Computed values

* Si-N bond breaking in silicon nitride (modeled by the cluster Si(OH)₃-NHSi(OH)₃) by an aqueous etchant of HF plus HCl, 1 M pre-complexed etchant, +3 explicit H2O, associative route: LC-ωPBE-D3(BJ)/SMD//B3LYP-D4 (remark: this method missed its lab check) ΔG(separated reactants → reactant complex) at 25 °C 10.3 kJ mol⁻¹, free energy of TS1 (Si–F formation with H transfer) relative to the isolated reactants at 25 °C 17.8 kJ mol⁻¹, G_rel of the intermediate (adduct, 25 °C, separated reactants as reference) -27.1 kJ mol⁻¹, Gibbs energy at 25 °C of the second transition state, where the silicon–nitrogen bond breaks, referenced to infinitely separated reactants -8.4 kJ mol⁻¹, Gibbs free energy of the product complex relative to the separated reactants at 25 °C -72.9 kJ mol⁻¹
* Si–Si oxidation by HO₂⁻(aq) in silicon modeled as the Si(SiH₃)F₂-SiH₃ cluster, with 2 extra water molecules treated explicitly, 1 mol L⁻¹ etchant, oxidation via a multistep mechanism: r²SCAN-D4/SMD//B3LYP-D4 (remark: this method missed its lab check) ΔG(separated reactants → reactant complex) at 25 °C 23.3 kJ mol⁻¹, G_rel of the intermediate (adduct, 25 °C, separated reactants as reference) -46.4 kJ mol⁻¹, Gibbs free energy of TS2 (Si–O formation, Si–Si and O–O cleavage, H transfer) relative to the separated reactants at 25 °C -52.8 kJ mol⁻¹, Gibbs free energy of the product complex relative to the separated reactants at 25 °C -581.0 kJ mol⁻¹
* Ge–Si bond cleavage in Ge(SiH₃)(OH)₂-SiH₃ (SiGe cluster model) by HF with acetic acid in aqueous solution, 1 M pre-complexed etchant, +3 explicit H2O, associative route: ωB97M-V/SMD//B3LYP-D4 (remark: this method missed its lab check) ΔG(separated reactants → reactant complex) at 25 °C 15.3 kJ mol⁻¹
* aqueous-phase Si–N bond cleavage by H2O in the silicon nitride model cluster Si(OH)₃-NHSi(NH₂)₃, neat H₂O, associative path, 3 added explicit H₂O: ωB97M-V/SMD//B3LYP-D4 (remark: this method missed its lab check) ΔG(separated reactants → reactant complex) at 25 °C 3.3 kJ mol⁻¹, free energy of TS1 (Si–O formation with H transfer) relative to the isolated reactants at 25 °C 67.3 kJ mol⁻¹, Gibbs free energy at 25 °C of adduct intermediate Int1 referenced to the infinitely separated reactants 40.3 kJ mol⁻¹, free energy of the hydrogen-transfer transition state TS2 with respect to the isolated reactants at 25 °C 79.1 kJ mol⁻¹, Gibbs free energy of the second intermediate (adduct) relative to the separated reactants at 25 °C 22.0 kJ mol⁻¹, G_rel of the 3rd TS (Si-N bond-breaking step, T = 25 °C, zero at isolated reactants) 23.0 kJ mol⁻¹
* wet hydrolysis step breaking the Si–C bond of SiF₃–CH₂NH₂, a low-k film cluster model with or without prior plasma exposure, neat H₂O, associative path, 3 added explicit H₂O: PBE0-D3(BJ)/SMD//B3LYP-D4 (remark: this method missed its lab check) ΔG(separated reactants → reactant complex) at 25 °C 15.9 kJ mol⁻¹, free energy of TS1 (Si–O formation with H transfer) relative to the isolated reactants at 25 °C 25.9 kJ mol⁻¹, Gibbs free energy at 25 °C of adduct intermediate Int1 referenced to the infinitely separated reactants -55.1 kJ mol⁻¹, Gibbs free energy of TS2 (Si–O bond formation) relative to the separated reactants at 25 °C -13.3 kJ mol⁻¹, Gibbs free energy of the second intermediate (adduct) relative to the separated reactants at 25 °C -13.5 kJ mol⁻¹, relative Gibbs free energy G_rel of TS3 versus separated reactants, Si-C bond breaking and H transfer, 25 °C 80.1 kJ mol⁻¹
* the aqueous cleavage of the Si-C bond of Si(OSiH3)(OH)2-CH3 (a cluster model of a low-k organosilicate) by H3PO4, 3 further explicit waters, etchant at 1 mol/L, direct path with no adduct: LC-ωPBE-D3(BJ)/SMD//B3LYP-D4 (remark: this method missed its lab check) ΔG(separated reactants → reactant complex) at 25 °C 13.6 kJ mol⁻¹, Gibbs energy barrier ΔG‡ from separated reactants, Si-O forming and Si-C breaking with 3 H transfers, 25 °C 179.0 kJ mol⁻¹, Gibbs free energy of the product complex relative to the separated reactants at 25 °C -75.1 kJ mol⁻¹
* reaction of the F⁻ anion with Si(OH)₂F–OSi(OH)₃ (model compound for SiO₂) that cleaves the Si–O linkage in water, 2 additional explicit H₂O, etchant at 1 mol L⁻¹, associative reaction path: ωB97M-V/C-PCM//B3LYP-D4 (remark: this method missed its lab check) ΔG(separated reactants → reactant complex) at 25 °C -27.9 kJ mol⁻¹, ΔG of TS1 for Si-F bond formation at 25 °C with respect to the separate reactants -7.5 kJ mol⁻¹, G_rel of the intermediate (adduct, 25 °C, separated reactants as reference) -31.9 kJ mol⁻¹, Gibbs energy at 25 °C of the second transition state, where the silicon–oxygen bond breaks, referenced to infinitely separated reactants 29.6 kJ mol⁻¹, Gibbs free energy of the product complex relative to the separated reactants at 25 °C -22.4 kJ mol⁻¹
* Si(CF₃)(OH)₂-OSiH₃ cluster (modelling a low-k film or a silane monolayer) undergoing Si-O bond cleavage by HF₂⁻ in water, 3 additional explicit H₂O, etchant at 1 mol L⁻¹, associative reaction path: PBE0-D3(BJ)/SMD//B3LYP-D4 (remark: this method missed its lab check) ΔG(separated reactants → reactant complex) at 25 °C 0.2 kJ mol⁻¹, ΔG of TS1 for Si-F bond formation at 25 °C with respect to the separate reactants 22.3 kJ mol⁻¹, Gibbs free energy at 25 °C of adduct intermediate Int1 referenced to the infinitely separated reactants -8.9 kJ mol⁻¹, Gibbs free energy of the second intermediate (adduct) relative to the separated reactants at 25 °C 22.4 kJ mol⁻¹, G_rel of the 3rd TS (Si-O bond-breaking step, T = 25 °C, zero at isolated reactants) 22.7 kJ mol⁻¹, Gibbs free energy of the product complex relative to the separated reactants at 25 °C -16.4 kJ mol⁻¹